Within MACE-MPA-0 (machine-learned potential), hexagonal Ni6ZrSi6 (P6/mmm) is found to have a G_H of 107.5 GPa, a Young's modulus (Voigt–Reuss–Hill average) of 269.5 GPa, a single-crystal elastic constant C11 of 293.7 GPa, a single-crystal elastic constant C12 of 105.2 GPa, a single-crystal elastic constant C13 of 88.34 GPa and a single-crystal elastic constant C33 of 535.5 GPa.

tetragonal NbW2GeSi5 (I4mm) was studied in PET-MAD-S 1.6 (machine-learned potential), where its G_H equals 157.6 GPa, its Young's modulus (Voigt–Reuss–Hill average) equals 367.2 GPa, its single-crystal elastic constant C11 equals 322.1 GPa, its single-crystal elastic constant C12 equals 105.0 GPa, its single-crystal elastic constant C13 equals 90.63 GPa and its single-crystal elastic constant C33 equals 438.6 GPa.

monoclinic AlGaSc2O6 (Cm) was studied in LDA, where its G_H equals 68.02 GPa, its Young's modulus (Voigt–Reuss–Hill average) equals 180.2 GPa, its polycrystalline Poisson's ratio ν (Hill average) equals 0.325, its v_L (polycrystal) equals 7.705 km s⁻¹ and its S-wave velocity of the polycrystalline material equals 3.922 km s⁻¹.

FeRhGe (P-62m) was studied in SevenNet-l3i5 (machine-learned potential), where its G_H equals 41.68 GPa, its Young's modulus (Voigt–Reuss–Hill average) equals 115.8 GPa, its single-crystal elastic constant C11 equals 242.0 GPa, its single-crystal elastic constant C12 equals 154.2 GPa, its single-crystal elastic constant C13 equals 157.6 GPa and its single-crystal elastic constant C33 equals 178.5 GPa.

Within PET-OMat-S (machine-learned potential), tetragonal Hf2SrPbO6 (P4/mmm) (at a pressure of 3 GPa) is found to have a G_H of 95.88 GPa, a Young's modulus (Voigt–Reuss–Hill average) of 243.7 GPa, a single-crystal elastic constant C11 of 353.1 GPa, a single-crystal elastic constant C12 of 89.19 GPa, a single-crystal elastic constant C13 of 88.86 GPa and a single-crystal elastic constant C33 of 353.4 GPa.

InTe (R3m) was studied in LDA, where its G_H equals 16.27 GPa, its Young's modulus (Voigt–Reuss–Hill average) equals 41.60 GPa, its single-crystal elastic constant C11 equals 61.39 GPa, its single-crystal elastic constant C12 equals 21.59 GPa and its single-crystal elastic constant C13 equals 18.69 GPa.

hexagonal Al3PAs2 (P63mc) was studied in PET-OMat-S+D3(BJ) (machine-learned potential), where its G_H equals 41.44 GPa, its Young's modulus (Voigt–Reuss–Hill average) equals 105.6 GPa, its single-crystal elastic constant C11 equals 138.3 GPa, its single-crystal elastic constant C12 equals 55.65 GPa, its single-crystal elastic constant C13 equals 38.03 GPa and its single-crystal elastic constant C33 equals 158.9 GPa.

Within r²SCAN, rhombohedral cesium germanium bromide is found to have a G_H of 7.56 GPa, a Young's modulus (Voigt–Reuss–Hill average) of 18.42 GPa, a single-crystal elastic constant C11 of 22.58 GPa, a single-crystal elastic constant C12 of 6.03 GPa and a single-crystal elastic constant C13 of 6.63 GPa.

Within GGA-PBE, tetragonal InSc2YN4 (P4/mmm) is found to have a G_H of 120.5 GPa, a Young's modulus (Voigt–Reuss–Hill average) of 293.3 GPa, a single-crystal elastic constant C11 of 314.8 GPa, a single-crystal elastic constant C12 of 101.7 GPa, a single-crystal elastic constant C13 of 102.9 GPa and a single-crystal elastic constant C33 of 310.4 GPa.

Within PET-OMAD-S+D3(BJ) (machine-learned potential), tetragonal Ge5SiN8 (I-4) is found to have a G_H of 102.0 GPa, a Young's modulus (Voigt–Reuss–Hill average) of 262.3 GPa, a single-crystal elastic constant C11 of 277.3 GPa, a single-crystal elastic constant C12 of 166.5 GPa, a single-crystal elastic constant C13 of 167.0 GPa and a single-crystal elastic constant C33 of 280.9 GPa.

Within r²SCAN, cubic perovskite barium ruthenate (at a pressure of 4 GPa) (remark: doubtful) is found to have a G_H of 109.3 GPa, a Young's modulus (Voigt–Reuss–Hill average) of 275.6 GPa, a single-crystal elastic constant C11 of 364.7 GPa, a single-crystal elastic constant C12 of 105.4 GPa, a single-crystal elastic constant C44 of 97.57 GPa and a polycrystalline Poisson's ratio ν (Hill average) of 0.261.

Experiment gives SnSe (Pnma) a transverse speed of sound of 1250 m/s, or 1.25 km/s (ultrasonic pulse echo). Experiment gives SnSe (α, Pnma) a shear modulus of 16 GPa, a Young's modulus of 39 GPa, a Poisson's ratio of 0.22 and a longitudinal speed of sound of 2717 m/s. rock-salt tin selenide was studied in GGA-PBE (remark: doubtful), where its G_H equals 31.08 GPa, its Young's modulus (Voigt–Reuss–Hill average) equals 76.97 GPa, its single-crystal elastic constant C44 equals 20.29 GPa, its polycrystalline Poisson's ratio ν (Hill average) equals 0.238, its v_L (polycrystal) equals 3.943 km s⁻¹ and its S-wave velocity of the polycrystalline material equals 2.311 km s⁻¹.